First-principles data

* SrCaMgSbAs in Cmc21: HSE06 theoretical least direct gap 1.57 eV, theoretical band gap with spin-orbit coupling 1.11 eV, theoretical least direct gap with spin-orbit coupling 1.48 eV